DFT results

crystal	space group	system	method	result	measured
K2OsO2Cl4	I4/mmm	-	HSE06	calculated Eg^dir 3.22 eV	-
potassium lithium beryllium fluoride (KLiBe2F6)	C2/c	-	r2SCAN+rVV10	lowest zone-centre optical mode frequency 29 cm⁻¹; highest Γ-point phonon frequency including LO–TO splitting 1033 cm⁻¹	-
Ni3CdInS2	R-3m	-	phonons alone in PBEsol, at 300 K	electron mean free path at room temperature 9.2 nm	-
B2 CsH	-	temperature: 300, carriers: holes, doping: 19	r2SCAN	hole deformation potential Ξh 1.1 eV; ε_inf specified in the AMSET settings 3.4; static dielectric constant used in AMSET 12.9; polar phonon effective energy ħω_eff 85 meV; longitudinal elastic modulus (AMSET input) 28 GPa	-
uranium silicide (USi3)	Pm-3m	-	PBE	volumetric mass density 8.21 g cm⁻³; energy above the lowest-energy combination of other phases -128 meV/atom; atomisation energy per atom 5.37 eV atom⁻¹; DOS at the Fermi level 0.81 per eV per atom	density = 8.12 g/cm³ (X-ray)
pyrite-type NiP2	-	temperature: 300, doping: 20	a constant relaxation time in r2SCAN with spin-orbit coupling	CRTA Seebeck coefficient α at an n-type carrier density of 10²⁰ cm⁻³ and 300 K 36 uV/K; S (p-type, 10²⁰ cm⁻³, 300 K, constant τ) 100 uV/K	-
Sc2InC	P63/mmc	-	r2SCAN	total magnetic moment per atom 0.00 μB/atom	-
cesium nickel antimonide (Cs2NiSb2)	Cmcm	temperature: 300	Boltzmann equation in r2SCAN+rVV10	average lattice thermal conductivity at room temperature (r2SCAN+rVV10) 0.44 W/(m·K); r2SCAN BTE phonon thermal conductivity κph in the direction of poorest heat conduction at room temperature 0.30 W/(m·K); lattice thermal conductivity anisotropy ratio κ_max/κ_min at room temperature (BTE, r2SCAN) 2.03; mean relative phonon linewidth at room temperature (BTE, r2SCAN) 5.9 %; fraction of the phonon thermal conductivity carried by interband tunneling at room temperature (r2SCAN BTE) 20 %	-